[MACE-MPA-0 (machine-learned potential)] KNaSe (F-43m): ΔEf = -1.05 eV per atom
[PBE+D4] In2Cd (#139) (remark: doubtful): mean magnitude of the group velocity on the Fermi surface = 12.45 10⁵ m/s